Calculated properties

PtNiAl2 [P4/mmm] / optB88-vdW (remark: without LO-TO splitting) / highest Γ-point phonon frequency: 370 cm⁻¹
cubic barium fluoride / PET-OMat-S (machine-learned potential) / lowest zone-center optical phonon frequency (negative if imaginary): 172.0 cm⁻¹
La2CuMg [P4/mmm] / DFT-PBE / volume: 27.7 A^3/atom
Sn₅Ge₇ [P3, No. 143] / DFT-PBEsol / calculated E_gap: 0.00 eV
ordered MnS₀.₅Se₀.₅ [C2/m, No. 12], -0.8% uniaxial strain along [001] / PET-OMat-S (machine-learned potential) / volume: 17.4 A^3/atom
KNaFeF₄ [Amm2, No. 38] / PBE0 / net magnetization: 0.00 μB per atom
ordered Si₂.₂₅Ge₀.₇₅N₄ [P1, No. 1] / DFT-PBE / a-axis length: 5.740 Å / length of lattice vector b: 7.924 Å / unit-cell edge length c: 7.944 Å / ρ_calc: 3.683 g cm⁻³ / mean nearest-neighbour (NN) spacing: 1.752 Å / d_min(N–first shell): 1.722 Å
MnFeAlAs [P2₁, No. 4], +2% uniaxial strain along [100] / DFT-PBEsol / a-axis length: 4.717 Å / length of lattice vector b: 4.624 Å / unit-cell edge length c: 4.652 Å / ρ_calc: 6.969 g cm⁻³ / mean nearest-neighbour (NN) spacing: 2.353 Å / d_min(Mn–first shell): 2.361 Å